Computed values

We ran r2SCAN+rVV10 on Cu3CSe [Pmmm] and found that its computed energy gap is 0.00 eV.